DFT results

At the hybrid DFT (HSE06) level, trigonal Ag8CuIn3 in P3m1 shows a calculated E_gap of 0.00 eV.
At the r²SCAN+rVV10 level, tetragonal Ti2MnFeIr2Al2 in P-4m2 (cell parameters taken from Hf2MnFeIr2Al2) shows a magnetization M of 0.60 μB/atom.
At the DFT (LDA) level, Cs2SiF6 in Fm-3m (on the lattice of Cs2GeF6) shows a calculated direct gap Eg,dir of 6.776 eV.
At the WC level, Os3Ge in P63/mmc shows a DOS near EF (about ±0.2 eV) of 1.104 states/eV per atom.
At the HSEsol level, tetragonal MgSc2Rh in P4/mmm shows a DOS near EF (about ±0.2 eV) of 0.388 states/eV per atom.
According to MACE-MPA-0 (machine-learned potential), tetragonal InAl2 in I4/mmm has a bulk modulus K of 48 GPa.
At the DFT (r2SCAN) level, orthorhombic AuIn in Pnma (+1.2% strain applied along the [100] axis) shows a cell length a of 6.939 Å, a lattice constant b of 3.942 Å, a unit-cell edge length c of 6.239 Å, a ρ of 12.13 g/cm³, a mean nearest-neighbor separation of 2.814 Å and a minimum first-shell coordination distance d_min of Au of 2.814 Å.
According to vdW-DF-C09, GeF4 in C2/c has a calculated direct gap Eg,dir of 5.885 eV.
At the DFT-PBEsol level, La6C2SnSb in Fm-3m (remark: without LO-TO splitting) shows a maximum zone-center phonon frequency (no LO-TO splitting) of 364 cm⁻¹.
At the DFT (r2SCAN) level, a nanosheet of CrAsS4 (cell parameters taken from CrPS4) shows a calculated E_gap of 0.60 eV.
At the DFT (r2SCAN) level, Hf2SiGeO8 in I-4m2 shows an atomic volume of 11.1 Å3/atom.
According to hybrid DFT (HSE06), tetragonal Mo4Al in I4/m has a ΔEf of -0.12 eV per atom.
According to rSCAN, monoclinic TiSi2O6 in C2 (+1.2% strain applied along the [010] axis) (remark: doubtful) has a me* of 6.28 mₑ.
At the optB86b-vdW level, RuCu4Al2 in I4mm shows a DOS near EF (about ±0.2 eV) of 0.756 states/eV per atom.
At the PET-OMAD-S (machine-learned potential) level, rhombohedral BaIrRh2In4 in R-3m (biaxially strained by +3% in the (11-20) plane) shows an E(ε) − E(0) of 13.29 meV/atom and an average in-plane stress (tensile positive) of 2.999 GPa.
As measured, unstrained CuGa0.5Al0.5Se2 (alloy) has a band gap of 2.21 eV (single crystal, 10 K, from A exciton series, wavelength-modulated reflectivity). At the hybrid DFT (HSE06) level, orthorhombic ordered CuGa0.5Al0.5Se2 in Aem2 (biaxially strained by +3.6% in the (001) plane) shows a calculated E_gap of 0.84 eV.
According to r²SCAN+D3(BJ), C4H12P10S8 in P-1 (at 2 GPa) has a me* of 1.25 mₑ.
At the DFT-PBEsol level, Ba4Al in I4/m (on the lattice of Ba4Ga) shows a DOS near EF (about ±0.2 eV) of 0.981 states/eV per atom, a polycrystalline shear modulus in the Voigt-Reuss-Hill approximation of 8.49 GPa, a polycrystalline Young's modulus (Hill) of 20.79 GPa, a C11 of 17.95 GPa, a C12 of 8.74 GPa and a C13 of 7.56 GPa.
At the DFT (r2SCAN) level, orthorhombic Pd2Pt4Ge3 in Amm2 (-1% strain applied along the [010] axis) shows a DOS near EF (about ±0.2 eV) of 0.221 states/eV per atom, an E(ε) − E(0) of 0.603 meV/atom and a uniaxial stress (+ tensile, − compressive) of -1.094 GPa.
According to DFT (r2SCAN), hexagonal RbIn2TlSe4 in P-6m2 has a hole conductivity effective mass (directional harmonic mean) of 0.788 mₑ.
According to HSE12s, tetragonal Be2SnPbAs4 in I-4 (under an applied pressure of 3 GPa) has a calculated E_gap of 0.52 eV.
According to DFT-PBEsol, Mg2Mo3O8 in C2/m has a polycrystalline shear modulus in the Voigt-Reuss-Hill approximation of 60.57 GPa, a polycrystalline Young's modulus (Hill) of 162.1 GPa, a Hill-averaged Poisson ratio of 0.338, a polycrystalline longitudinal elastic wave velocity vl of 6.709 km/s, a transverse wave speed cT in a polycrystalline solid of 3.321 km/s and an elastic Debye temperature θD of 502.0 K.
At the WC level, tetragonal MnAl2 in P4/mmm shows a DOS near EF (about ±0.2 eV) of 0.541 states/eV per atom, an average band velocity magnitude at EF of 3.902 10⁵ m/s, a spin polarization near the Fermi level of -7.71 % and a largest on-site spin moment of 1.450 μB.
According to DFT (r2SCAN), tetragonal SnHg2ZnTe4 in P-4m2 has an atomic volume of 35.9 Å3/atom.